PBEsol on HSE06 geometries run on monoclinic hafnium oxide, vacancy-Al pair (VO–AlHf), charge 0, spin 1/2, on the O site with 3 Hf at a mean 2.08 Å, about C1 symmetry, nucleus: Hf with 6 O at 2.03 to 2.25 Å, 3.41 Å from the atom with the most spin (remark: hardly checked against measurements for such a metal; the orbital term is left out, and may be large; the isotropic part lacks core polarization) finished: ¹⁷⁷Hf Fermi contact hyperfine interaction = 122 MHz, axial part (A∥ − A_iso)/2 of the ¹⁷⁷Hf hyperfine tensor = 9.80 MHz